Simulation summary

LDA run on Rh [Fm-3m], (001) surface, 9.4 Å film (remark: doubtful: it includes the strain energy of another functional's geometry) finished: γ_surf = 3.03 J/m2
PET-OMat-S (machine-learned potential) run on Sr2Zn2In3Ga3 [C2, No. 5] finished: bulk modulus B0 = 37 GPa
optB86b-vdW run on marcasite-type ruthenium dinitride, Ni_Ru, 1 in 8 (remark: doubtful: it includes the strain energy of another functional's geometry) finished: substitution energy E_sub = 0.12 eV
r2SCAN run on Ca2VO4, thin (010)-oriented layer, about 14 Å thick (on the ordered crystal's own axes), with Sr for the outermost Ca finished: EA = 0.89 eV
mBEEF run on RhNbO4(110) slab [I41md, No. 109], 11.9 Å film (remark: doubtful: it includes the strain energy of another functional's geometry) finished: γ_surf = 1.07 J/m2
HSE06 run on Ti6GaSi [P-6m2, No. 187], V_Ti^0 (site 2 of 2), 24-atom cell finished: D(E) averaged from about 0.4 eV below to about 0.4 eV above EF = 0.617 states/eV per atom
DD-RSH-CAM run on wolframite-type indium vanadate [P2/c, No. 13], H_O (4-fold site), 1 in 32 (remark: doubtful: the cells may differ in a second way, such as a distortion that only some of them made, so their differences needn't come from the stated change) finished: calculated width of the largest electronic gap close to EF = 4.158 eV, calculated occupied-unoccupied gap = 4.158 eV
r2SCAN run on Ba2Ni2Si3Ge [Pm, No. 6] finished: D(E) averaged from about 0.4 eV below to about 0.4 eV above EF = 0.545 states/eV per atom
PBEsol run on Pt4AgCu5 [P4/mmm, No. 123] finished: D(E) averaged from about 0.2 eV below to about 0.2 eV above EF = 0.702 states/eV per atom, modulus of rigidity (Hill average) = 64.06 GPa, isotropic Young's modulus in the Voigt–Reuss–Hill (VRH) scheme = 173.9 GPa, elastic constant C11 = 315.7 GPa, elastic constant C12 = 137.3 GPa, elastic constant C13 = 181.3 GPa
mTASK run on CsKNa2Te2 [P4mm, No. 99], V_Cs^0, 24-atom cell finished: calculated width of the largest electronic gap close to EF = 5.564 eV, calculated occupied-unoccupied gap = 0.000 eV
HSE06 run on CaNi2O5 [Pmmn, No. 59], Cu_Ni, 1 in 8 finished: D(E) averaged from about 0.4 eV below to about 0.4 eV above EF = 0.007 states/eV per atom, net spin magnetization integrated over the cell = 7 μB, highest spin moment of any atom = 0.864 μB
vdW-DF-C09 run on Ag2AuIn2Sb2 [P-1, No. 2] finished: D(E) averaged from about 0.4 eV below to about 0.4 eV above EF = 0.350 states/eV per atom
PBEsol+DMFT run on Mn4Co3Ni(100) slab [I4/mmm, No. 139], 4.0 Å film finished: maximum PM-phase persistent d-shell moment = 3.663 μB, largest instantaneous d-electron local moment = 3.790 μB
LDA run on LaZnSi [P-6m2, No. 187], Ag_Zn, 1 in 8 finished: D(E) averaged from about 0.4 eV below to about 0.4 eV above EF = 0.669 states/eV per atom
r2SCAN run on chalcopyrite copper aluminum diselenide finished: elastic constant C33 = 101.1 GPa, elastic constant C44 = 43.13 GPa, Poisson's ratio νH in the Hill approximation = 0.309, polycrystalline longitudinal elastic wave velocity vl = 4.885 km/s, shear sound speed (polycrystalline) = 2.567 km/s, Debye temperature from elastic constants = 306.9 K
HISS run on GaAlPSb(010) slab [Cm, No. 8], 10.2 Å film finished: EA = 3.77 eV
PBEsol run on CoGa2Al6(10-10) slab [P-62m, No. 189], 17.8 Å film finished: γ_surf = 1.06 J/m2
PET-MAD-S 1.6 (machine-learned potential) run on Mg2CdHg5S8 [I-42m, No. 121] finished: formation energy from the elements = -0.66 eV per atom
HSE06 run on AgInSeTe(11-20) slab [R3m, No. 160], 6.7 Å film (remark: doubtful: it includes the strain energy of another functional's geometry) finished: γ_surf = 0.16 J/m2
OFR2 run on Hf2Ta3(001) slab [C2/m, No. 12], 14.5 Å film finished: work function = 3.35 eV
SevenNet-0 (machine-learned potential) run on Mg2Cd4SSe5 [P1, No. 1] finished: formation energy from the elements = -0.84 eV per atom
HSE06+D3 run on MgBrAt [C2/m, No. 12], atomically thin sheet, 2 layers finished: calculated smallest direct gap = 3.736 eV, directionally averaged hole effective mass (harmonic mean) = 0.421 mₑ
vdW-DF2 run on Ni7PtAl4 [Pm, No. 6] finished: D(E) averaged from about 0.4 eV below to about 0.4 eV above EF = 0.568 states/eV per atom
r²SCAN+D3(BJ) run on Zr4GeC2As [P-6m2], (11-20) surface, 6.7 Å film finished: γ_surf = 2.28 J/m2